Computed values

harmonic transition-state theory on r²SCAN+rVV10//rev-vdW-DF2 gives the reaction cyclo[C(CH2CH3)CH2CH2CHCH]* → EtCpH* + H* on Al/Co-terminated CoAl(110) (EtCpH: 1-ethylcyclopentadiene) (remark: the same calculation in rev-vdW-DF2 missed its lab check on barriers; the slab's lower magnetic state isn't used) a log10(k<sub>1</sub>/s⁻¹), forward step, T = 200 °C of 10.1, a log10(k<sub>1</sub>/s⁻¹), forward step, T = 300 °C of 10.6, a log10(k<sub>1</sub>/s⁻¹), forward step, T = 400 °C of 10.9 and a lg(k<sub>rev</sub>/s⁻¹) at 300 °C, site-normalised, unit coverages of 2.0. harmonic transition-state theory on optB88-vdW//rev-vdW-DF2 gives the reaction H<sub>2</sub>* + Br* → HBr* + H* on Al/Sc-terminated Al<sub>3</sub>Sc(111) (remark: the same calculation in rev-vdW-DF2 missed its lab check on barriers) a common logarithm of the rate constant of the forward reaction in s⁻¹ per site, at 200 °C and unit coverages of -1.4, a common logarithm of the rate constant of the forward reaction in s⁻¹ per site, at 300 °C and unit coverages of 1.1, a common logarithm of the rate constant of the forward reaction in s⁻¹ per site, at 400 °C and unit coverages of 2.9 and a lg(k<sub>rev</sub>/s⁻¹) at 300 °C, site-normalised, unit coverages of 12.4. harmonic transition-state theory on r²SCAN+rVV10//rev-vdW-DF2 predicts that CH<sub>3</sub>C(CH)(O)O* → CH<sub>3</sub>C(O)O* + CH* on Ru(10-11) (remark: the same calculation in rev-vdW-DF2 missed its lab check on barriers) has a log10(k<sub>1</sub>/s⁻¹), forward step, T = 200 °C of 11.2, a log10(k<sub>1</sub>/s⁻¹), forward step, T = 300 °C of 11.6, a log10(k<sub>1</sub>/s⁻¹), forward step, T = 400 °C of 11.8 and a lg(k<sub>rev</sub>/s⁻¹) at 300 °C, site-normalised, unit coverages of -3.3. harmonic transition-state theory on r²SCAN+rVV10//rev-vdW-DF2 predicts that SiI<sub>2</sub>N(CH<sub>3</sub>)<sub>2</sub>* → SiIN(CH<sub>3</sub>)<sub>2</sub>* + I* on C49 TiSi<sub>2</sub>(021) (Si-terminated, a < c < b setting) (remark: the same calculation in rev-vdW-DF2 missed its lab check on barriers) has a log10(k<sub>1</sub>/s⁻¹), forward step, T = 200 °C of 10.2, a log10(k<sub>1</sub>/s⁻¹), forward step, T = 300 °C of 10.6, a log10(k<sub>1</sub>/s⁻¹), forward step, T = 400 °C of 10.9 and a lg(k<sub>rev</sub>/s⁻¹) at 300 °C, site-normalised, unit coverages of 3.4. harmonic transition-state theory on optB88-vdW//rev-vdW-DF2 gives the reaction Al(CH3)2F* → Al(CH3)2* + F* on Al-terminated Al3Ti(110) (remark: the same calculation in rev-vdW-DF2 missed its lab check on barriers; further bonds break past the saddle) a log10(k<sub>1</sub>/s⁻¹), forward step, T = 200 °C of 6.4, a log10(k<sub>1</sub>/s⁻¹), forward step, T = 300 °C of 7.6, a log10(k<sub>1</sub>/s⁻¹), forward step, T = 400 °C of 8.4, a lg(k<sub>rev</sub>/s⁻¹) at 300 °C, site-normalised, unit coverages of 10.5 and a reactive sticking coefficient at 300 °C (log10) of 0.0. harmonic transition-state theory on RPBE//rev-vdW-DF2 predicts that formation of cyclo[CCCHCHCHCH]* and H* from cyclo[CCHCHCHCHCH]* on the Rh(111) facet has a log10(k<sub>1</sub>/s⁻¹), forward step, T = 200 °C of 9.0, a log10(k<sub>1</sub>/s⁻¹), forward step, T = 300 °C of 9.9, a log10(k<sub>1</sub>/s⁻¹), forward step, T = 400 °C of 10.6 and a lg(k<sub>rev</sub>/s⁻¹) at 300 °C, site-normalised, unit coverages of 7.0. harmonic transition-state theory on RPBE//rev-vdW-DF2 predicts that the decomposition CH<sub>2</sub>NC(CH<sub>3</sub>)NCH* → CH<sub>2</sub>NC(CH<sub>3</sub>)NC* + H* over Ni-terminated δ-Ni<sub>2</sub>Si(100), indexed with b < a < c has a log10(k<sub>1</sub>/s⁻¹), forward step, T = 200 °C of 8.5, a log10(k<sub>1</sub>/s⁻¹), forward step, T = 300 °C of 9.4, a log10(k<sub>1</sub>/s⁻¹), forward step, T = 400 °C of 10.0 and a lg(k<sub>rev</sub>/s⁻¹) at 300 °C, site-normalised, unit coverages of 9.0. harmonic transition-state theory on rev-vdW-DF2 gives Ti(CH<sub>3</sub>)Cl<sub>3</sub>* → TiCl<sub>3</sub>* + CH<sub>3</sub>* on N/Ti-terminated TiN(100) (remark: this method missed its lab check on barriers) a log10(k<sub>1</sub>/s⁻¹), forward step, T = 200 °C of -2.3, a log10(k<sub>1</sub>/s⁻¹), forward step, T = 300 °C of 0.5, a log10(k<sub>1</sub>/s⁻¹), forward step, T = 400 °C of 2.4, a lg(k<sub>rev</sub>/s⁻¹) at 300 °C, site-normalised, unit coverages of 7.6 and a reactive sticking coefficient at 300 °C (log10) of 0.0. harmonic transition-state theory on rev-vdW-DF2 predicts that CH<sub>3</sub>C(O)CHC(CH<sub>2</sub>)O loss from surface-bound Co(CH<sub>3</sub>C(O)CHC(CH<sub>2</sub>)O), with both fragments remaining adsorbed, on Co/Si-terminated CoSi(100) (remark: this method missed its lab check on barriers; DFT didn't follow the whole path) has a log10(k<sub>1</sub>/s⁻¹), forward step, T = 200 °C of 0.2, a log10(k<sub>1</sub>/s⁻¹), forward step, T = 300 °C of 2.5, a log10(k<sub>1</sub>/s⁻¹), forward step, T = 400 °C of 4.1 and a lg(k<sub>rev</sub>/s⁻¹) at 300 °C, site-normalised, unit coverages of 5.9. harmonic transition-state theory on rev-vdW-DF2 predicts that the reaction Ta(CH3NCH2)(N(CH3)2)* → Ta(N(CH3)2)* + CH3NCH2* on Si-terminated TaSi2(10-12) (remark: this method missed its lab check on barriers; the saddle has no imaginary mode on a rigid slab; the barrier may be too low, as DFT didn't follow the whole path) has a log10(k<sub>1</sub>/s⁻¹), forward step, T = 200 °C of 0.0, a log10(k<sub>1</sub>/s⁻¹), forward step, T = 300 °C of 2.2, a log10(k<sub>1</sub>/s⁻¹), forward step, T = 400 °C of 3.9 and a lg(k<sub>rev</sub>/s⁻¹) at 300 °C, site-normalised, unit coverages of 2.9. harmonic transition-state theory on RPBE//rev-vdW-DF2 gives Co(CH<sub>3</sub>)Cl* → CoCl* + CH<sub>3</sub>* on Co(0001) a log10(k<sub>1</sub>/s⁻¹), forward step, T = 200 °C of 7.6, a log10(k<sub>1</sub>/s⁻¹), forward step, T = 300 °C of 8.5, a log10(k<sub>1</sub>/s⁻¹), forward step, T = 400 °C of 9.2 and a lg(k<sub>rev</sub>/s⁻¹) at 300 °C, site-normalised, unit coverages of 6.6. harmonic transition-state theory on optB88-vdW//rev-vdW-DF2 gives the reaction Mo((CH3)3CN)2(N(CH3)2)2(NH)* → Mo((CH3)3CN)2(N(CH3)2)(NH)* + N(CH3)2* on Mo/N-terminated β-Mo2N(001) (remark: the same calculation in rev-vdW-DF2 missed its lab check on barriers) a log10(k<sub>1</sub>/s⁻¹), forward step, T = 200 °C of 8.2, a log10(k<sub>1</sub>/s⁻¹), forward step, T = 300 °C of 8.9 and a log10(k<sub>1</sub>/s⁻¹), forward step, T = 400 °C of 9.4. harmonic transition-state theory on RPBE//rev-vdW-DF2 predicts that the reaction H2* → 2 H* on Al-terminated θ-CuAl2(001) precovered with 2.7 (Cp) per nm² (1.83 nm² cell) has a log10(k<sub>1</sub>/s⁻¹), forward step, T = 200 °C of -3.0, a log10(k<sub>1</sub>/s⁻¹), forward step, T = 300 °C of -0.6, a log10(k<sub>1</sub>/s⁻¹), forward step, T = 400 °C of 1.0, a lg(k<sub>rev</sub>/s⁻¹) at 300 °C, site-normalised, unit coverages of 3.3 and a common logarithm of the reaction probability per surface collision from the gas phase at 300 °C, layer blocking not included of -14.1. harmonic transition-state theory on RPBE//rev-vdW-DF2 gives CH<sub>3</sub>C(C)NCHCHN* → CH<sub>3</sub>CC* + NCHCHN* on Al/Ni-terminated NiAl(110) a log10(k<sub>1</sub>/s⁻¹), forward step, T = 200 °C of 2.8, a log10(k<sub>1</sub>/s⁻¹), forward step, T = 300 °C of 4.6, a log10(k<sub>1</sub>/s⁻¹), forward step, T = 400 °C of 5.9 and a lg(k<sub>rev</sub>/s⁻¹) at 300 °C, site-normalised, unit coverages of 3.7. harmonic transition-state theory on rev-vdW-DF2 predicts that the elementary step CHOH* + * → HCO* + H* on Pt(111) (remark: this method missed its lab check on barriers) has a log10(k<sub>1</sub>/s⁻¹), forward step, T = 200 °C of 11.8, a log10(k<sub>1</sub>/s⁻¹), forward step, T = 300 °C of 12.0, a log10(k<sub>1</sub>/s⁻¹), forward step, T = 400 °C of 12.3 and a lg(k<sub>rev</sub>/s⁻¹) at 300 °C, site-normalised, unit coverages of 8.7. harmonic transition-state theory on rev-vdW-DF2 gives the step in which adsorbed CH<sub>2</sub>C(O)CHC(O)CHO and adsorbed O react to give adsorbed CH<sub>2</sub>C(O)CHC(O)CO and adsorbed OH on Cu(111) (remark: this method missed its lab check on barriers) a common logarithm of the rate constant of the forward reaction in s⁻¹ per site, at 200 °C and unit coverages of 5.6, a common logarithm of the rate constant of the forward reaction in s⁻¹ per site, at 300 °C and unit coverages of 7.0, a common logarithm of the rate constant of the forward reaction in s⁻¹ per site, at 400 °C and unit coverages of 8.1 and a lg(k<sub>rev</sub>/s⁻¹) at 300 °C, site-normalised, unit coverages of 5.7. harmonic transition-state theory on optB88-vdW//rev-vdW-DF2 gives SiCl<sub>2</sub>CH<sub>3</sub>(a) → CH<sub>3</sub>(a) + SiCl<sub>2</sub>(a) at the Si-terminated MoSi<sub>2</sub>(112) surface, tetragonal polymorph (remark: the same calculation in rev-vdW-DF2 missed its lab check on barriers; only an estimate, as no saddle converged) a log10(k<sub>1</sub>/s⁻¹), forward step, T = 200 °C of 0.4, a log10(k<sub>1</sub>/s⁻¹), forward step, T = 300 °C of 2.4, a log10(k<sub>1</sub>/s⁻¹), forward step, T = 400 °C of 3.9 and a lg(k<sub>rev</sub>/s⁻¹) at 300 °C, site-normalised, unit coverages of 1.9. harmonic transition-state theory on r²SCAN+rVV10//rev-vdW-DF2 gives the elementary step SiF<sub>4</sub>* + * → SiF<sub>3</sub>* + F* on W(110) (remark: the same calculation in rev-vdW-DF2 missed its lab check on barriers; DFT didn't follow the whole path) a log10(k<sub>1</sub>/s⁻¹), forward step, T = 200 °C of 11.0, a log10(k<sub>1</sub>/s⁻¹), forward step, T = 300 °C of 11.2, a log10(k<sub>1</sub>/s⁻¹), forward step, T = 400 °C of 11.3, a lg(k<sub>rev</sub>/s⁻¹) at 300 °C, site-normalised, unit coverages of 3.1 and a reactive sticking coefficient at 300 °C (log10) of -1.1. harmonic transition-state theory on r²SCAN+rVV10//rev-vdW-DF2 gives the elementary step Al(CH<sub>3</sub>)<sub>3</sub>Cl* → Al(CH<sub>3</sub>)<sub>3</sub>* + Cl* at the Al/Rh-terminated (110) surface of RhAl (remark: the same calculation in rev-vdW-DF2 missed its lab check on barriers; a pose with a barely broken bond is lower) a log10(k<sub>1</sub>/s⁻¹), forward step, T = 200 °C of 10.4, a log10(k<sub>1</sub>/s⁻¹), forward step, T = 300 °C of 10.8 and a log10(k<sub>1</sub>/s⁻¹), forward step, T = 400 °C of 11.0. harmonic transition-state theory on rev-vdW-DF2 predicts that the reaction CH3NC* → CH3N* + C* on Al-terminated RuAl(100) (remark: this method missed its lab check on barriers) has a log10(k<sub>1</sub>/s⁻¹), forward step, T = 200 °C of 0.2, a log10(k<sub>1</sub>/s⁻¹), forward step, T = 300 °C of 2.5, a log10(k<sub>1</sub>/s⁻¹), forward step, T = 400 °C of 4.2 and a lg(k<sub>rev</sub>/s⁻¹) at 300 °C, site-normalised, unit coverages of 6.1. harmonic transition-state theory on r²SCAN+rVV10//rev-vdW-DF2 predicts that the reaction Mo((CH3)3CN)2(N(CH3)2)2* + O* → Mo((CH3)3CN)2(CH3NCH2)(N(CH3)2)* + OH* on Mo(110) precovered with 4.6 O per nm² (cell cross-section 1.75 nm^2) (remark: the same calculation in rev-vdW-DF2 missed its lab check on clean surfaces' barriers; may be too fast, as any rise to the separated fragments isn't counted) has a common logarithm of the rate constant of the forward reaction in s⁻¹ per site, at 200 °C and unit coverages of -3.6, a common logarithm of the rate constant of the forward reaction in s⁻¹ per site, at 300 °C and unit coverages of -0.8 and a common logarithm of the rate constant of the forward reaction in s⁻¹ per site, at 400 °C and unit coverages of 1.1. harmonic transition-state theory on rev-vdW-DF2 gives the reaction Ni(dmap)2* → Ni(dmap)* + dmap* on Si-terminated NiSi2(111) (dmap: 1-dimethylamino-2-propoxide) (remark: this method missed its lab check on barriers) a log10(k<sub>1</sub>/s⁻¹), forward step, T = 200 °C of 6.1, a log10(k<sub>1</sub>/s⁻¹), forward step, T = 300 °C of 7.3, a log10(k<sub>1</sub>/s⁻¹), forward step, T = 400 °C of 8.2, a lg(k<sub>rev</sub>/s⁻¹) at 300 °C, site-normalised, unit coverages of -23.0 and a reactive sticking coefficient at 300 °C (log10) of 0.0. harmonic transition-state theory on RPBE//rev-vdW-DF2 predicts that the surface reaction PF<sub>3</sub>* → PF<sub>2</sub>* + F* on the Si-terminated IrSi(011) surface (axes b < a < c) has a log10(k<sub>1</sub>/s⁻¹), forward step, T = 200 °C of 7.2, a log10(k<sub>1</sub>/s⁻¹), forward step, T = 300 °C of 8.0, a log10(k<sub>1</sub>/s⁻¹), forward step, T = 400 °C of 8.6, a lg(k<sub>rev</sub>/s⁻¹) at 300 °C, site-normalised, unit coverages of -2.1 and a reactive sticking coefficient at 300 °C (log10) of -3.2. harmonic transition-state theory on optB88-vdW//rev-vdW-DF2 predicts that CH<sub>3</sub>NH* → CH<sub>3</sub>* + NH* on Hf/N-terminated HfN(100) (remark: the same calculation in rev-vdW-DF2 missed its lab check on barriers; the program warned about an electronic state) has a log10(k<sub>1</sub>/s⁻¹), forward step, T = 200 °C of -6.9, a log10(k<sub>1</sub>/s⁻¹), forward step, T = 300 °C of -3.3, a log10(k<sub>1</sub>/s⁻¹), forward step, T = 400 °C of -0.7 and a lg(k<sub>rev</sub>/s⁻¹) at 300 °C, site-normalised, unit coverages of -7.9.